Simulation summary

free-standing (110) slab of monoclinic (P21/c) Hf$_{0.5}$Zr$_{0.5}$O$_{2}$ with 8 cation layers, Hf/Zr alternating plane by plane, coverage of 1 added O (as peroxide) per 38 Å² on each face
functional: HSE06 on r2SCAN+rVV10 geometries
remark: this method missed its lab check; the k-mesh can miss a band edge
ionisation energy (from the bulk band edge, face with the higher vacuum level): 7.31 eV
ionisation energy (from the bulk band edge, face with the lower vacuum level): 7.23 eV

amorphous phase of In-Ga-Zn-O with 1:3:6 cation stoichiometry, O atom (bonded to 4 Zn; 3.35 Å from the defect) at interstitial H (charge +1; as a hydroxyl; nearest metals Ga at 2.4 Å, Ga at 2.5 Å, Zn at 2.6 Å, Zn at 2.7 Å and Ga at 2.9 Å)
functional: HSE06 on r2SCAN geometries
remark: such values missed their lab check; a learned potential made the glass
quadrupole coupling C_Q of ¹⁷O: 1.67 MHz

O vacancy near the interface of m-ZrO$_{2}$(001) on a-SiO$_{2}$, site in the amorphous SiO$_{2}$ film, 0.6 Å off interface 2, bonds to 1 silicon and 1 zirconium
functional: HSE06
remark: one site in one model; one charge is only metastable; this method missed its lab check
transition level above valence band of monoclinic ZrO2 (-1/-2): 5.54 eV
transition level below conduction band of monoclinic ZrO2 (-1/-2): -0.34 eV
transition level above valence band of amorphous SiO2 (-1/-2): 6.17 eV
transition level below conduction band of amorphous SiO2 (-1/-2): 1.30 eV

amorphous phase of In-Ga-Zn-O with 1:3:2 cation stoichiometry, O atom (bonded to 3 Ga; 2.85 Å from the defect) at an O vacancy with one H 3.8 Å away (charge -1; as H on metal; the missing O was bonded to 3 Ga; the metals nearest to the vacant site are Ga at 1.4 Å, In at 2.1 Å, Zn at 2.4 Å, Ga at 3.3 Å and Ga at 3.4 Å)
functional: r2SCAN
remark: such values missed their lab check; a learned potential made the glass; metals trap two of the electrons, and in HSE06 such forms are almost never as stable as charge +1
quadrupole coupling C_Q of ¹⁷O: 5.57 MHz
field-gradient asymmetry η: 0.62

tetragonal (P4mm) BaTiO$_{3}$(001) sandwiched between short-circuited Pt(001) electrodes, 17 cation planes thick, ending in TiO2, fcc Pt strained to fit the film, abrupt single-domain model, with Al in place of all the outermost cations at its top interface, polarized toward the top interface, reached by spontaneous reversal from the opposite polarity, planes counted from the interface that the polarization points away from
functional: r2SCAN+rVV10
remark: not checked against measurements
mean cation Bader charge in cation plane 13: 2.30 e
mean cation Bader charge in cation plane 14: 1.56 e
mean cation Bader charge in cation plane 15: 2.30 e
mean cation Bader charge in cation plane 16: 1.56 e
mean cation Bader charge in cation plane 17: 2.49 e

the intermediate in the aqueous cleavage of the In-O bond of InCl2(H2O)-OIn(OH)2(H2O) (a cluster model of In2O3) by HF, 3 further explicit waters, etchant at 1 mol/L, a path on which the metal first binds the new group; at this point: with the bond whole and a new group other than water on the metal
functional: ωB97M-V/SMD//B3LYP-D4
In-O Wiberg bond order (bond to the leaving group): 0.37
intrinsic atomic orbital charge on the central In: 1.35 e
intrinsic atomic orbital charge on the leaving O: -0.91 e
In-F Wiberg bond order (new bond): 0.35

amorphous phase of In-Ga-Zn-O with 1:2:1 cation stoichiometry, Ga atom (bonded to 4 O at 1.82 to 1.87 Å) (the lower in coupling of 2 such), quenched, defect-free, sample ID 7
functional: r2SCAN with semicore states
remark: such values missed their lab check; a learned potential made the glass
quadrupole coupling C_Q of ⁷¹Ga: 11.3 MHz

an O vacancy near the interface of amorphous SiO2 on amorphous InGaZnO4, 5.6 Å into the amorphous SiO2 from interface 2
functional: HSE06
remark: one site in one model; shallow levels aren't counted
stable charge with the Fermi level at the VBM of amorphous InGaZnO4: 2 e
stable charge with the Fermi level at the CBM of amorphous InGaZnO4: 0.00 e

aqueous-phase [VO(C$_{6}$H$_{6}$O$_{7}$)(OH)(H$_{2}$O)], distorted octahedral, singlet, ligand bound by 1 alcohol O and 2 carboxyl O, protonated at carboxyl O ×2; ligand, in any protonation state: citrate
functional: B3LYP-D4/C-PCM with no outer waters
highest harmonic wavenumber: 3800 cm-1

ordered Mg$_{0.25}$Zn$_{0.75}$Se (space group P$\bar{4}$3m), scandium replacing zinc, ordered alloy, chemical potentials referenced to the elemental phases
functional: rev-vdW-DF2 with HSE06 band edges
remark: not checked against measurements
formation energy with Fermi level in mid gap: -1.67 eV
most stable charge with Fermi level in mid gap: 1 e

4H-SiC (space group P63mc), vanadium (V, which isn't a vacancy) on Si's site next to a vacancy of Si, 4H polytype, charge -2, spin 1/2, on the hexagonal site of Si and the quasi-cubic site of Si, about C1 symmetry, nucleus: Si with 4 C at 1.83 to 1.91 Å, 1.83 Å from the atom with the most spin, the lower in isotropic coupling's size of 2 such
functional: DD-PBE0 on HSE06 geometries
remark: the ground state is unsure
net spin on the atom (in its Voronoi cell): 0.006 electrons

amorphous In-Ga oxide (In:Ga = 2:1), Ga atom (neighbours O at 1.83, 1.86, 1.87 and 1.89 Å; nearest metal Ga at 3.07 Å; 1.77 Å from the defect) at an O vacancy (charge +2; the missing O was bonded to 3 In and 1 Ga; nearest metals Ga at 1.8 Å, In at 2.1 Å, In at 2.1 Å, In at 2.6 Å and Ga at 3.8 Å)
functional: r2SCAN
remark: such values missed their lab check; a learned potential made the glass; includes a lasting rearrangement of the glass
quadrupole coupling C_Q of ⁷¹Ga: -17.5 MHz
field-gradient asymmetry η: 0.81

TiSi (space group Pnma), S$_{i}$ diffusion, along [010], the fastest diffusion direction
functional: r2SCAN+rVV10 + harmonic transition-state theory on rescaled r2SCAN geometries and vibrations
remark: not checked against measurements; most of the impurity would be trapped at vacancies, so a measured diffusivity would be lower
log10 of the diffusivity in m²/s (100 °C): -26.6
log10 of the diffusivity in m²/s (400 °C): -17.6
log10 of the diffusivity in m²/s (800 °C): -13.4
activation energy of diffusion (Arrhenius slope at 400 °C): 1.50 eV
log10 of the diffusion prefactor D0 in m²/s (400 °C): -6.3

SiMe3Cl adsorbed on Cu(100), with half a layer of Cl in fourfold hollows (c(2×2)), adsorbed as the whole molecule, 0.99 per square nanometre
functional: r2SCAN+rVV10
remark: not checked against measurements
adsorption energy (negative if bound): -0.37 eV

amorphous gallium-zinc oxide (1:5 Ga:Zn), Ga atom (bonded to 4 O; 2.37 Å from the defect) at interstitial H (charge -1; as a hydroxyl; nearest metals Ga at 2.4 Å, Zn at 2.4 Å, Zn at 2.8 Å, Zn at 3.0 Å and Zn at 3.1 Å)
functional: r2SCAN
remark: not checked against measurements; a learned potential made the glass; metals trap two of the electrons, and in HSE06 such forms are almost never as stable as charge +1; includes a lasting rearrangement of the glass; without the cell's charged background, about 0.2 eV higher per unit of positive charge; with the core hole its sign may differ
initial-state Ga 1s binding-energy shift (relative to its element's mean in the defect-free film): 0.30 eV
initial-state Ga 1s binding-energy shift (relative to the same atom without the defect): 0.11 eV

Al$_{6}$Re (space group Cmcm), aluminum vacancy paired with an interstitial oxygen atom, vacancy on the 8g Al site, in a hole beside the vacant site
functional: RPBE + defect scattering theory
remark: not checked against measurements; only the initial slope, as a whole at.% may add far less
residual resistivity in the dilute limit (averaged over directions): 65.8 μΩ cm per at.%